La5Co19 (R-3m) (double counting: fixed, kelvin: 600) was studied in PBEsol+DMFT at 600 K with a fixed double counting, where its magnetic-ion share of the DMFT DOS at the gap edge where that share is smaller (0 if gapless or if a wide band sets the gap) equals 0.0 %.